First-principles data

Task: estimate the r2SCAN meta-GGA result for a Si vacancy with added 2 H near the interface of SiO2 on 4H-SiC(11-20) (depth 2.3 Å in 4H-SiC, interface 1) (remark: one site in one model; not checked against measurements).
Answer: binding energy (positive if bound) relative to 2 separate atoms of interstitial H 6.8 Å into the 4H-SiC (Fermi level at the CBM of 4H-SiC) 6.10 eV

Q: What does r2SCAN meta-GGA give for TiN (titanium mononitride) in Fm-3m (constant hydrostatic P = 4 GPa, tension ∥ [111], other σij relaxed, σ and ε referenced to the state under P alone) (remark: past the first instability in r2SCAN)?
A: The volumetric strain at a tensile strain of 32.5% is 21.9 %, the volumetric strain at a tensile strain of 35% is 24.0 %, the volumetric strain at a tensile strain of 37.5% is 26.0 %, the volumetric strain at a tensile strain of 40% is 28.0 %, the volumetric strain at a tensile strain of 42.5% is 29.8 % and the volumetric strain at a tensile strain of 45% is 31.5 %.

Q: What does r2SCAN meta-GGA give for an O atom (bonded to 2 In and 1 Ga; 2.94 Å from the defect) at interstitial H (charge -1; as H on metal; nearest metals In at 1.8 Å, In at 1.9 Å, Ga at 3.1 Å, In at 3.2 Å and In at 3.4 Å) in amorphous In-Ga mixed oxide with a molar In-to-Ga ratio of 3:1 (remark: such values missed their lab check; a learned potential made the glass; usually not the lowest form at this charge; includes a lasting rearrangement of the glass)?
A: The electric quadrupole coupling constant C_Q of the O-17 nucleus is 4.60 MHz and the EFG tensor asymmetry is 0.81.

Q: What does scalar-relativistic CCSD(T) give for the Be–Nb pair (neutral atoms, isolated) (lowest state found, E(AB) − E(A) − E(B)) (remark: not checked against measurements)?
A: The E_int at R = 0.8 Å is 85.34 eV, the E_int at R = 0.9 Å is 53.00 eV, the E_int at R = 1 Å is 32.84 eV, the E_int at R = 1.1 Å is 20.55 eV, the E_int at R = 1.2 Å is 13.18 eV and the E_int at R = 1.3 Å is 8.817 eV.

Q: What does PBE0-D3(BJ)//ωB97X-D3(BJ) give for gaseous ReO3(OH) (name: hydroxotrioxorhenium) (remark: not checked against measurements)?
A: The vertical ionization energy is 11.89 eV, the adiabatic ionization energy is 11.50 eV, the vertical electron affinity is 0.90 eV, the electron affinity (adiabatic) is 1.58 eV and the VDE of the anion is 2.52 eV.

Task: estimate the r2SCAN meta-GGA result for a Ga atom (neighbours O at 1.83, 1.85, 1.89 and 1.90 Å; nearest metal Ga at 2.66 Å; 2.74 Å from the defect) at an O vacancy (charge +2; the missing O was bonded to 1 In, 2 Ga and 1 Zn; nearest metals In at 2.4 Å, Ga at 2.5 Å, Zn at 2.5 Å, Ga at 2.7 Å and Ga at 3.3 Å) in low-density amorphous InGaZnO4 (5.53 g/cm³) (remark: such values missed their lab check; a learned potential made the glass).
Answer: nuclear quadrupole coupling constant C_Q of ⁷¹Ga -22.5 MHz and EFG tensor asymmetry 0.51

Q: What does scalar-relativistic r2SCAN give for an isolated pair of neutral Zr and Te atoms (lowest electronic state found)?
A: The energy of the next electron configuration found above the lowest at 1.4 Å separation is 0.06 eV, the energy of the next electron configuration found above the lowest at 1.5 Å separation is 0.41 eV, the energy of the next electron configuration found above the lowest at 1.6 Å separation is 0.24 eV, the energy of the next electron configuration found above the lowest at 1.8 Å separation is 0.52 eV, the energy of the next electron configuration found above the lowest at 2 Å separation is 0.50 eV and the energy of the next electron configuration found above the lowest at 2.2 Å separation is 0.63 eV.

Q: What does optB88-vdW//rev-vdW-DF2 give for the reaction Mo(N(CH3)2)* + H* → Mo* + HN(CH3)2* on Mo/N-terminated β-Mo2N(001) (remark: the same calculation in rev-vdW-DF2 missed its lab check; the saddle is only one stage's, and another may be higher; DFT didn't follow the whole path)?
A: The Ea relative to separately adsorbed reactants is 1.28 eV.

Q: What does DD-PBE0 on HSE06 geometries give for a pair made of phosphorus on the silicon site and germanium on the silicon site in alpha-quartz silicon dioxide (charge 0, spin 1/2, about C1 symmetry, nucleus: Si with 4 O at 1.60 to 1.62 Å, 3.15 Å from the atom with the most spin) (remark: this charge is never the stable one)?
A: The Voronoi spin population of the atom is 0.004 electrons.

Task: estimate the a mean-field microkinetic model on rev-vdW-DF2 (worse than guessing on published processes) result for thermal ALD of Rh on Rh(111) from RhCl3, then Al(CH3)3 (doses: 10 Pa for 2 s then 100 Pa for 10 s, with 5 s purges) (remark: this model missed its lab check; no growth of Rh, with solid C favoured; that may be false, as this functional puts deposition too far uphill; growth may be false, as a reactant would probably just condense).
Answer: net per-cycle Rh growth at 100 °C 0.00 atoms/nm², net per-cycle Rh growth at 200 °C 0.00 atoms/nm², net per-cycle Rh growth at 300 °C 0.00 atoms/nm² and net per-cycle Rh growth at 400 °C 0.00 atoms/nm²

Q: What does HISS give for an unsaturated bond on a C atom bonded to three Si atoms, close to the interface of Al2O3 on 4H-SiC(0001) (0.9 Å into the 4H-SiC from interface 2, the C face, (000-1), of 4H-SiC against Al2O3, total charge +1, reaction: among the atoms of C-H + H in a bond of the channel, a step that breaks C-Si, C-H and Al-H and forms C-H and C-Al) (remark: one path at one site in one model; a more direct path may be much lower; the products have a lower arrangement; the same calculation in HSE06 missed its lab check)?
A: The reverse barrier is 0.69 eV.

Task: estimate the B2GP-PLYP-D3(BJ)//ωB97X-D3(BJ) result for the gas-phase dissociative ionization e⁻ + PH2(vinyl) → PH(vinyl) + H⁺ + 2 e⁻ (remark: not checked against measurements).
Answer: thermodynamic threshold energy at 0 K 16.74 eV

Q: What does HSE06 (relaxed in HSE06) give for interstitial O in amorphous In-Ga-Zn oxide (In:Ga:Zn = 1:4:1) (at a site where it rests at charge 0 as a peroxide ion, with O bonded to Ga at 1.92 Å, Ga at 1.95 Å, and O bonded to Ga at 2.03 Å, Zn at 2.06 Å) (remark: a learned potential made the glass; not checked against measurements, and a related check on crystals missed; one site in one model)?
A: The (-/0) defect level below the bottom of the conduction band is 0.70 eV, the (2-/-) defect level below the bottom of the conduction band is 1.32 eV, the (2-/0) defect level above the top of the valence band is 2.06 eV, the (-/0) defect level above the top of the valence band is 2.37 eV and the (2-/-) defect level above the top of the valence band is 1.75 eV.

Q: What does r2SCAN + one-dimensional multiphonon theory with HSE06 coupling give for iridium on the aluminum site in corundum (aluminum oxide) (total magnetic moment 1 μB for q = -1 and 2 μB for q = -2) (remark: one charge is never the lowest (negative U); the spin is unsure; other routes probably dominate; such values missed their lab check badly, and real capture can be far faster)?
A: The direct nonradiative multiphonon electron capture cross section at T = 300 K, initial charge state -1 is 9.1e-23 cm².

Q: What does r2SCAN+rVV10 give for initially clean bixbyite In2O3(111) after adsorption of 6.8 HCl/nm² (cell area 1.78 nm²) (remark: a rebuilt layer, which a real surface needn't reach; from a provisional projection)?
A: The mean ICOHP of the intact In–O back bonds before modification, for surface In bonded to 1 Cl of the added atoms is -3.83 eV and the mean ICOHP of remaining indium–oxygen back bonds after the modification at surface In attached to 1 added Cl is -3.54 eV.

Task: estimate the rev-vdW-DF2//r2SCAN+rVV10 result for the reaction RuO4 → RuO4* (in which the surface's Si-N bond parts) at a full inhibitor layer of butanoic acid (bound by nPrCOOH + NH2* → C4H7O2* + NH3; 4.3 per nm²) on amorphous Si3N4 with 4.3×10¹⁴ cm⁻² NH2 and 4.3×10¹⁴ cm⁻² NH (supercell area of 1.16 nm²) (remark: not checked against measurements; from a constrained structure, not a true saddle; its edge-sharing tetrahedra may be unusually reactive; its electronic state is in doubt; one patch of a glass that a learned potential made; the slab has a lower form).
Answer: transition-state energy relative to the separated reactants 4.73 eV, energy barrier with respect to the adsorbed state 5.19 eV and change in transition-state energy on inhibition, inhibited minus uninhibited, most favourable site on each surface 4.41 eV